Simulation summary

HfFe4Pd in F-43m, +4.5% shear strain between [110] and [001]
functional: r2SCAN
minimum optical phonon frequency ω_min at the Γ point (imaginary modes negative): 112.6 cm^-1

Ti2SbS in R3m
functional: MACE-MPA-0 (machine-learned potential)
minimum optical phonon frequency ω_min at the Γ point (imaginary modes negative): 114.2 cm^-1

KBaSb in P63/mmc
functional: PBEsol
minimum optical phonon frequency ω_min at the Γ point (imaginary modes negative): 60.49 cm^-1
average lattice thermal conductivity at room temperature: 1.283 W/m-K
κ_L (⊥ c, 300 K): 1.137 W/m-K
c-axis phonon thermal conductivity κ_ph at room temperature: 1.574 W/m-K
isotropic average of the lattice thermal conductivity tensor at room temperature in the absence of isotopic disorder: 1.288 W/m-K

1T-NbTe2, +2.25% strain along [11-20], no Poisson relaxation
functional: rVV10
minimum optical phonon frequency ω_min at the Γ point (imaginary modes negative): 101.9 cm^-1

Sc2AgCu in Cmcm
functional: PET-OMat-S (machine-learned potential)
minimum optical phonon frequency ω_min at the Γ point (imaginary modes negative): 32.81 cm^-1

Se5S3 in P1, at 4 GPa
functional: r2SCAN+D3(BJ)
minimum optical phonon frequency ω_min at the Γ point (imaginary modes negative): 36.55 cm^-1

SrMg2TeO6 in R-3, at 2.5 GPa
functional: r2SCAN+D4
minimum optical phonon frequency ω_min at the Γ point (imaginary modes negative): 103.8 cm^-1
average electronic part of the relative permittivity: 3.181
isotropically averaged refractive index n(λ → ∞): 1.784
double refraction (n_e − n_o): 0.045

HfZrS2Te2 in P-3m1, (0001) plane strained biaxially by +1.5%, remaining dimensions unchanged
functional: r2SCAN+rVV10
minimum optical phonon frequency ω_min at the Γ point (imaginary modes negative): 23.55 cm^-1

AlIn3P3Sb in Pm, +2.4% strain along [100], no Poisson relaxation
functional: PET-MAD-S 1.6 (machine-learned potential)
minimum optical phonon frequency ω_min at the Γ point (imaginary modes negative): 51.21 cm^-1

AsF3 in Pna2_1, P = 1.5 GPa
functional: r2SCAN+D3(BJ)
minimum optical phonon frequency ω_min at the Γ point (imaginary modes negative): 19.22 cm^-1

Ba3Lu4O9 in R32
functional: MACE-MPA-0+D3(BJ) (machine-learned potential)
minimum optical phonon frequency ω_min at the Γ point (imaginary modes negative): 21.51 cm^-1

Sr2AlTaO6 in I4/m, in the Sr2AlBiO6 lattice
functional: PET-MAD-S 1.6 (machine-learned potential)
remark: doubtful
minimum optical phonon frequency ω_min at the Γ point (imaginary modes negative): 67.75 cm^-1